First-principles data

Task: estimate the HSE result for a neutral carbon interstitial defect in Ga1 Mg6 Sn1 (P4/mmm, No. 123) (32-atom cell).
Answer: density of states within about 0.4 eV of the Fermi energy 0.318 states/eV per atom

Q: What does MACE-MPA-0 (machine-learned potential) give for Pt2 Ta5 V1 (P4̄m2, No. 115)?
A: The average volume per atom is 16.8 Å³ per atom.

Q: What does r²SCAN give for the Ba1 F1 Mn1 P1 (1 0 0) surface (P4/nmm, No. 129) (5.9 Å film)?
A: The density of states within about 0.2 eV of the Fermi energy is 0.303 states/eV per atom, the spin polarisation near the Fermi level is 20.95 % and the largest atomic spin magnetic moment is 3.146 μB.

Q: What does r²SCAN+rVV10 give for a neutral carbon interstitial defect in ordered ScTe₀.₅Se₀.₅ (P6̄m2, No. 187) (48-atom cell)?
A: The density of states within about 0.4 eV of the Fermi energy is 0.624 states/eV per atom.

Task: estimate the GGA-PBEsol result for In1 Nb1 Ta1 (I4mm, No. 107).
Answer: average volume per atom 18.8 Å³ per atom

Q: What does r²SCAN+SOC give for Lu5Tl3 (P63/mcm)?
A: The density of states within about 0.4 eV of the Fermi energy is 0.792 states/eV per atom.

Q: What does sX-LDA give for Sr2B2S5 (P1)?
A: The computed maximum bandgap in the neighbourhood of the Fermi energy is 3.309 eV and the computed HOMO-LUMO energy gap ΔEHL is 3.309 eV.

Task: estimate the GGA-PBEsol result for Cu substituting for V (6-fold site) in V3B2 (P4/mbm) (8.33% Cu).
Answer: density of states within about 0.4 eV of the Fermi energy 0.513 states/eV per atom

Q: What does DFT-LDA give for Sn substituting for In (site 1 of 2) in Na3InP2 (P21/c) (1 in 8) (remark: doubtful: it includes the strain energy of another functional's geometry)?
A: The energy of substitution is 0.66 eV.

Q: What does optB88-vdW give for I substituting for Cl (next to 6 Cs) in Cs3Ag2Cl3Br2 (Fmmm) (1 in 9) (remark: doubtful: it includes the strain energy of another functional's geometry)?
A: The energy of substitution is 0.51 eV.

Task: estimate the HSE result for the Ag1 Ba1 Pd1 Sr1 (1 1 0) surface (F4̄3m, No. 216) (13.5 Å film) (remark: doubtful: it includes the strain energy of another functional's geometry).
Answer: surface energy σ 0.42 J m-2

Task: estimate the DFT-LDA result for Ga1 O5 Sr1 Ta1 (C2/c, No. 15).
Answer: computed electronic band gap 3.53 eV